Simulation summary

Boltzmann equation in r2SCAN+U gives CuGeO3 in R-3 (remark: without scattering by spins) a κ$_{lat}$ anisotropy ratio (max/min) at 300 K from BTE calculations using r2SCAN with a Hubbard U correction of 1.25, a κ$_{lat}$ along the lowest-conductivity axis (T = 300 K, BTE, r²SCAN+U) of 3.04 W m⁻¹ K⁻¹ and a r2SCAN+U direction-averaged lattice thermal conductivity κ$_{L}$ at 300 K of 3.30 W m⁻¹ K⁻¹.